Calculated properties

crystal	space group	system	functional	result
Ni2Pt3Fe7	P2/m, No. 10	cobalt atom occupying an iron lattice site (site 4 of 5), 1 out of 14	PBEsol	density of electronic states g(E) within roughly 0.4 eV on either side of the Fermi level 0.954 states/eV per atom; spin polarisation in the vicinity of the Fermi level -37.31 %; net μ_spin per cell 41.55 μB; maximum spin magnetic moment on a single atom 2.777 μB
SnGa4Zn3Ba2	P-4m2, No. 115	neutral gallium vacancy (site 2 of 3), calculated in a cell of 30 atoms	PBEsol	density of electronic states g(E) within roughly 0.4 eV on either side of the Fermi level 0.361 states/eV per atom
Ni2ScP2	P-3m1, No. 164	neutral nickel vacancy, calculated in a cell of 30 atoms	r2SCAN	density of electronic states g(E) within roughly 0.4 eV on either side of the Fermi level 0.699 states/eV per atom
Ni2Hf3Si3Ge	Cm, No. 8	-	HSE06	density of electronic states g(E) within roughly 0.4 eV on either side of the Fermi level 0.263 states/eV per atom; mixing energy relative to Hf3Ni2Si4 and Hf3Ni2Ge4 in the C2/m structure -4.462 meV per atom